rhombohedral ordered Mg₀.₅Zn₀.₅Ga₀.₅Al₁.₅O₄ in R3m, rhombohedral
functional: r2SCAN
remark: doubtful: it includes the strain energy of another functional's geometry
enthalpy of mixing ΔH_mix from the R3̄m end members Zn₂GaAl₃O₈ and Mg₂GaAl₃O₈: -1.457 meV atom⁻¹